- HfWN2 in P-6m2, #187: PBE bulk modulus 300 GPa
- SnSi3Ge4 in Cm, #8, point defect Al_Si (site 1 of 3), 1-in-12 replacement: r2SCAN+SOC density of states within about 0.4 eV of the Fermi level 0.101 states/eV per atom
- CoNiSi2 in P21, #4: revPBE density of states within about 0.2 eV of the Fermi level 0.406 states/eV per atom
- MgZnO2 in R-3m, (11-20) surface, 7.6 Å film: SevenNet-0 (machine-learned potential) surface energy 1.80 J/m²
- LiGaTe2, (11-20) film, about 11 Å thick (on the ordered crystal's own axes), with S for the outermost Te: PBE ionization potential 5.20 eV
- YNbO4 in P2/c, #13, neutral point defect Li_i, 24-atom simulation cell, with respect to the elemental phases: PBEsol formation energy 0.51 eV
- Co3Fe(111) slab in Pm-3m, #221, 8.0 Å thick film: PBE density of states within about 0.2 eV of the Fermi level 1.002 states/eV per atom, spin polarisation near the Fermi level -62.93 %, largest spin moment on one atom 2.737 μB
- InGaSSe in P-6m2, neutral Ga interstitial, 32-atom cell: LDA calculated widest gap near the Fermi level 0.740 eV, calculated gap between filled and empty levels 0.000 eV
- ScVSi2S2 in P4mm, In substituting for Si, 1 in 8: PBE density of states within about 0.4 eV of the Fermi level 0.470 states/eV per atom, spin polarisation near the Fermi level 12.18 %, largest spin moment on one atom 0.345 μB
- Si2GeSn(11-20) slab in R3m, #160, d_slab = 8.2 Å, hydrogen termination: rSCAN calculated smallest direct gap 1.427 eV
- FeSe in P4/nmm, Cl substituting for Se, 25% Cl: LDA (VWN) (remark: doubtful: the cells may be in different spin or electronic states, so their differences needn't come from the stated change) density of states within about 0.4 eV of the Fermi level 0.900 states/eV per atom, spin polarisation near the Fermi level 5.85 %, net spin moment of the cell 8.868 μB, largest spin moment on one atom 2.100 μB
- ScAlO3 in R-3, (11-20) surface, 7.5 Å film: r²SCAN mean distance to the nearest neighbour 1.883 Å, distance between the film's outermost nuclei 6.792 Å, shortest distance between two atoms 1.778 Å
- hexagonal WO3 in P6/mmm: PBE shear modulus (Hill average) 115.8 GPa, Young's modulus (Hill average) 285.6 GPa, elastic constant C11 378.4 GPa, elastic constant C12 86.22 GPa, elastic constant C13 30.01 GPa, elastic constant C33 568.9 GPa
- Ni3Cu3Sb2 in P-4m2, #115, point defect Bi_Sb (next to 8 Cu and 4 Ni), 1-in-8 replacement: LDA (remark: doubtful: it includes the strain energy of another functional's geometry) substitution energy 1.04 eV
- OsO2(001) slab in P42/mnm, #136, 6.4 Å thick film: LDA density of states within about 0.2 eV of the Fermi level 0.501 states/eV per atom
- KRbSn2O3 in R-3m, #166: LDA (remark: doubtful: the cell and its end members may not have kept one structure) energy of mixing from Rb2Sn2O3 and K2Sn2O3 in the R-3m structure 2.724 meV/atom
- Pd4Se in P-421c, (001) surface, 5.6 Å film: r²SCAN density of states within about 0.2 eV of the Fermi level 0.787 states/eV per atom
- Li in Im-3m, #229, neutral point defect Li_i, 54 atoms/cell: PBE density of states within about 0.4 eV of the Fermi level 0.474 states/eV per atom
- Al3InAsSb3(11-20) slab in R3m, #160, 17.3 Å thick film: rev-vdW-DF2 ionization potential 4.77 eV
- ScCdInO4 in R3m, #160: LDA (remark: without LO-TO splitting) highest zone-center phonon frequency 596 cm⁻¹
- W14TaMo in I-42m, #121: PET-OMAD-S (machine-learned potential) formation energy 0.09 eV per atom
- GaAlNAs(11-20) slab in R3m, #160, 7.1 Å thick film: revPBE calculated band gap 0.84 eV
- GeSnO4(001) slab in P21/c, #14, 10.3 Å thick film: PBE surface energy 1.20 J/m²
- PdCu2O4 in C2/c, #15, neutral point defect V_Pd, 28 atoms/cell: PBEsol (remark: doubtful) net spin moment of the cell 0.400 μB, largest spin moment on one atom 0.050 μB
- NaAg4Cl5 in P-1, #2: RPBE calculated band gap 1.54 eV
- Zr3Te2S in R32: RPBE volume 22.6 Å³ per atom
- GeSc2Se3S in Imm2, #44: PBE density 4.418 g/cm³, mean distance to the nearest neighbour 2.645 Å, lattice constant a 5.434 Å, lattice constant b 5.454 Å, lattice constant c 10.95 Å, mean distance from Se to its 4 nearest neighbours 2.727 Å
- HfSiZrTiO8 in Pmm2, #25: vdW-DF-cx formation energy -3.24 eV per atom
- MgAl4 in C2/m: PET-OMAD-S (machine-learned potential) volume 17.3 Å³ per atom
- TiF4 in I4/mmm: PBE+D3(BJ) lattice constant a 3.914 Å, density 3.241 g/cm³, mean distance to the nearest neighbour 1.859 Å, mean distance from Ti to its 6 nearest neighbours 1.902 Å [experimental value: TiF4 (Pnma): density 2.84 g/cm³ (powder, 283 K)]
- β-Sn3N4: PET-OMAD-S+D3(BJ) (machine-learned potential) volume 16.3 Å³ per atom
- alpha-AuTi3(111) slab, 13.9 Å thick film: PBE work function 4.22 eV